DFT (PBEsol) run on F at the Σ11 (332)[1-10] symmetric tilt grain boundary in fcc Cu, 0.83 solute atoms per nm² (remark: the same calculation in r2SCAN missed its lab check) finished: segregation energy at the most stable site, relative to the most stable site in bulk Cu (negative = bound) = -0.77 eV
DFT (PBEsol) run on F hopping along the Cu/TiN coincidence interface (Cu(111) ∥ TiN(111), N-terminated), matched at 4:3 surface cells, rotated by 30°, TiN strained by -2.4% and -2.4% (remark: the same calculation in r2SCAN missed its lab check; an idealized interface; some host atoms leave their sites in the lowest form) finished: ΔE for moving the solute from its most stable bulk Cu site to the segregation site (negative = downhill) = -0.73 eV
DFT (r2SCAN) run on Cl interface diffusion at the Cu(111) ∥ TaN(0001) CSL interface (WC-type TaN, N termination), matched at 4:3 surface cells, rotated by 30°, TaN strained by -0.6% and -0.6% (remark: this method missed its lab check; an idealized interface) finished: ΔE for moving the solute from its most stable bulk Cu site to the segregation site (negative = downhill) = -0.40 eV
r²SCAN+rVV10 run on Ru diffusion along the coincidence interface of Cu(111) with two sheets of graphene, matched at 12:13 surface cells, rotated by 16.1°, graphene strained by -1.5% and -1.5% (remark: the same calculation in r2SCAN missed its lab check; an idealized interface) finished: ΔE for moving the solute from its most stable bulk Cu site to the segregation site (negative = downhill) = 0.15 eV
DFT (PBEsol) run on Sn diffusion along the coincidence interface of Cu(111) with Si-terminated 3C-SiC(111), matched at 13:9 surface cells, rotated by 13.9°, SiC strained by -1.4% and -1.4% (remark: the same calculation in r2SCAN missed its lab check; an idealized interface) finished: ΔE for moving the solute from its most stable bulk Cu site to the segregation site (negative = downhill) = -0.19 eV
DFT (PBEsol) run on Ni transport along the coincidence interface of Cu(111) with β-Si₃N₄(0001), matched at 9:1 surface cells, rotated by 0°, Si3N4 strained by -0.3% and -0.3% (remark: the same calculation in r2SCAN missed its lab check; an idealized interface) finished: ΔE for moving the solute from its most stable bulk Cu site to the segregation site (negative = downhill) = -0.30 eV